We ran DFT (PBEsol) on an isolated sheet of monoclinic Hf1 Se6 Zr2 [C2/m, no. 12] (2-layer) and found that its calculated smallest valence-to-conduction band gap at the same k-point is 0.391 eV.